Calculated properties

crystal	case	method	remark	energy of the crystal that it was cut from relative to the bulk α (corundum, R-3c) phase [meV per cation]
a free-standing (-201) film of 2 cation layers cut from θ (C2/m) Al2O3	indexed on a 11.8 × 2.9 × 5.6 Å cell, bare	PBEsol on r2SCAN+rVV10 geometries	not checked against measurements	94.7